When Fe$_2$Ir intermetallic (Cmcm, orthorhombic) is calculated with r²SCAN, the V/N is 13.0 Å3/atom.
We ran r²SCAN+rVV10 on Ba$_5$In intermetallic (C2/m, monoclinic) and found that its B$_0$ is 10 GPa.
We ran r²SCAN on the (310) facet of Ta$_4$Nb$_4$Mo intermetallic (I4/mmm, tetragonal) and found that its work function Φ is 3.79 eV.
When ZnGaPS (P3m1, trigonal) is calculated with r²SCAN, the ρ is 4.12 g/cm^3, the E$_{hull}$ (compound itself excluded from the hull) is 21 meV per atom and the cohesive energy (E$_{coh}$) is 3.40 eV per atom.
We ran r²SCAN+rVV10 on KTlGeTe$_5$ (I4/mcm, tetragonal) and found that its ρ is 6.04 g/cm^3, its E$_{hull}$ (compound itself excluded from the hull) is 15 meV per atom and its cohesive energy (E$_{coh}$) is 2.85 eV per atom.
We ran a search for surface states (r²SCAN) on zircon-type YAsO$_4$ (I4$_1$/amd, tetragonal) and found that its theoretical extent of unoccupied surface states into the band gap is 0.04 eV, its theoretical extension of filled surface states into the gap from the valence band edge is 0.41 eV and its theoretical part of the energy gap E$_g$ taken up by surface states is 0.46 eV.
We ran r²SCAN+rVV10 on low-pressure Mg$_3$BN$_3$ and found that its theoretical smallest direct gap is 1.77 eV.
When a Mg-on-In substitution (Mg$_\text{In}$) in stannite CuZn$_2$InS$_4$ (I-42m, tetragonal) is calculated with the study of a defect (r²SCAN, along one configuration coordinate), the defect luminescence FWHM at room temperature is 0.18 eV.
We ran r²SCAN on the (10-14) facet of lanthanum nickel germanide LaNi$_3$Ge$_2$ (P6$_3$/mmc, hexagonal) (remark: on (10−14), next to La and Ni) and found that its H$_2$ dissociated-state energy with the fragments next to each other (r2SCAN meta-GGA) is -0.71 eV.
We ran r²SCAN+rVV10 on the (100) facet of indium aluminum antimonide InAl$_4$Sb$_5$ (Imm2, orthorhombic) and found that its surface energy γ is 0.71 J/m².
When the gallium aluminum antimonide GaAlSb$_2$ (R3m, rhombohedral) is calculated with r²SCAN+rVV10, the modulus of rigidity (G) is 33 GPa and the Young's modulus is 84 GPa.
We ran HSE06+D3 on Ag$_2$SiSe$_2$S (Cmc2$_1$, orthorhombic) and found that its theoretical electronic band gap is 1.84 eV.
We ran r²SCAN on the barium silver germanide BaAg$_2$Ge$_2$ (I4/mmm, tetragonal) and found that its modulus of rigidity (G) is 35 GPa and its Young's modulus is 88 GPa.
We ran LDA against the same mixture relaxed again on Hf5Si3 (P63/mcm) (compare: mixture) and found that its LDA energy relative to the mixture of competing phases is 35 meV per atom.
We ran r²SCAN on the (211) facet of V$_6$CoNi intermetallic (Pm-3, cubic) (spin polarization neglected) and found that its work function Φ is 4.15 eV.
When the platinum cadmium silicide Pt$_5$CdSi (P4/mmm, tetragonal) is calculated with r²SCAN, the V/N is 15.9 Å3/atom.
We ran r²SCAN+rVV10 on Li$_2$TeCl$_6$ (P-31m, trigonal) and found that its V/N is 23.0 Å3/atom.
When V on Ti's site in TiSnO4 (Cmmm) is calculated with the study of a defect (r²SCAN, against HSE06's band edges), the defect formation enthalpy at mid-gap E$_F$ under the growth conditions most favourable to the defect is 0.00 eV.
When BiMnO(AsO$_4$) (P-1, triclinic) is calculated with r²SCAN+U, the formation enthalpy is -1.69 eV per atom.
We ran r²SCAN on the (010) facet of calcium gallium oxide Ca$_2$Ga$_2$O$_5$ (Ima2, orthorhombic) and found that its adsorption energy of intact H$_2$ (r²SCAN) is -0.12 eV.
When Ca$_2$Au$_{15}$Sn$_2$ intermetallic (R-3m, rhombohedral) is calculated with r²SCAN, the B$_0$ is 112 GPa.
When Zr$_6$Ru$_7$Ga$_{16}$ intermetallic (Fm-3m, cubic) is calculated with r²SCAN, the modulus of rigidity (G) is 64 GPa and the Young's modulus is 168 GPa.
When ScNi4Sn (F-43m) is calculated with r²SCAN, the ρ is 8.28 g/cm^3, the E$_{hull}$ (compound itself excluded from the hull) is -19 meV per atom, the cohesive energy (E$_{coh}$) is 4.70 eV per atom and the DOS(E$_F$) is 0.72 per eV per atom.
We ran r²SCAN+U on the yttrium copper manganese oxide YCu$_8$Mn$_7$O$_{16}$ (P-1, triclinic) and found that its B$_0$ is 124 GPa.